DFT results

Task: estimate the DFT-PBEsol result for Al2Ga4P3As3 (#156) (ε_[11-20] = -0.5%, uniaxial).
Answer: conduction-band effective mass 0.12 mₑ

Q: What does DFT-PBE give for Ga3P2Sb (#156) (cell parameters taken from Ga3As2Sb)?
A: The nearest-neighbor distance averaged over all atoms is 2.489 Å and the average distance from the P site to its 4 nearest neighbors is 2.510 Å.

Q: What does DFT-PBE give for the barium titanium tin oxide Ba2TiSnO6 (#225) ((110) biaxial strain, ε = +2.25%)?
A: The lowest zone-centre optic mode frequency (negative when imaginary) is 100.0 1/cm, the average high-frequency dielectric constant is 5.431 and the orientationally averaged refractive index in the long-wavelength limit is 2.331.

Q: What does PBE+D3(BJ) give for a sheet of Sb2Te2Se?
A: The theoretical minimum direct band gap is 1.008 eV.

Q: What does PBE0 give for In2Ga3AlAs6 (P3m1)?
A: The theoretical minimum direct band gap is 1.471 eV.

Q: What does DFT (LDA) give for naquite (FeSi) ((111) biaxial strain, ε = -2%)?
A: The volume is 10 Å3/atom.

Q: What does SevenNet-l3i5 (machine-learned potential) give for Hf3Zr3O2 (C2) (+1% biaxial strain in the (001) plane)?
A: The strain-induced change in total energy is 1.946 meV/atom and the direction-averaged in-plane stress σ_ip (positive for tension) is 1.718 GPa.

Task: estimate the DFT-r2SCAN result for SnGe3SSe3 (#160) (remark: doubtful).
Answer: reciprocal of the direction-averaged inverse hole effective mass 0.176 mₑ

Task: estimate the DFT-r2SCAN result for the hafnium titanium molybdenum nitride Hf3Ti2MoN6 (#6) ((010) biaxial strain, ε = -0.8%).
Answer: theoretical bandgap 0.0 eV

Q: What does DFT-PBE give for the mercury oxide HgO2 (#205)?
A: The lowest zone-centre optic mode frequency (negative when imaginary) is 41.10 1/cm.

Task: estimate the TPSS result for wurtzite CdS (#186) (initially wurtzite) (remark: doubtful: it includes the strain energy of another functional's geometry).
Answer: total energy with respect to the P63mc structure -2.05 meV/atom

Q: What does DFT (LDA) give for CdZnHg2Te4 (P-42m) (+3% uniaxial strain along [001])?
A: The strain-induced change in total energy is 2.583 meV/atom and the longitudinal stress in uniaxial tension (+) or compression (−) is 0.910 GPa.

Q: What does DFT-PBEsol give for the cesium oxide CsO (#71) (ε_[001] = +3%, uniaxial)?
A: The lowest zone-centre optic mode frequency (negative when imaginary) is 70.34 1/cm, the average high-frequency dielectric constant is 3.263 and the orientationally averaged refractive index in the long-wavelength limit is 1.806.

Task: estimate the PBE+D3(BJ) result for TaMoAs2I2 (Cm) (-2% uniaxial strain along [010]).
Answer: cell length a 12.92 Å, unit cell dimension b 3.419 Å, c lattice constant 6.077 Å, density ρ 8.533 g cm⁻³, nearest-neighbor distance averaged over all atoms 2.620 Å and shortest Mo–neighbor distance in the first coordination shell 2.541 Å

Task: estimate the DFT (LDA) result for Si3C2Ge (#156) (remark: doubtful: it includes the strain energy of another functional's geometry).
Answer: enthalpy of formation 0.1 eV per atom

Task: estimate the DFT-r2SCAN result for wurtzite CdSe (P63mc) (at 6 GPa).
Answer: theoretical minimum direct band gap 1.419 eV
Experiment gives CdSe (P63mc) at ambient pressure a band gap of 1.7 eV (bulk).